## reaction Ir(MeCp)(cod)* + O* → Ir(cod)* + cyclo[C(CH3)(O)CHCHCHCH]* on Ir(211), cod: 1,5-cyclooctadiene
RPBE//rev-vdW-DF2 results
remark: this method puts whole depositions too far uphill
ΔE of reaction with adsorbates at infinite separation: -1.22 eV

## Al(Me-amd)(C<sub>2</sub>H<sub>5</sub>)(a) → Al(C<sub>2</sub>H<sub>5</sub>)(a) + Me-amd(a) over NiAl(110) with Al/Ni termination, Me-amd: N,N'-dimethylacetamidinate
rev-vdW-DF2 results
remark: this method puts whole depositions too far uphill
ΔE of reaction with adsorbates at infinite separation: 0.43 eV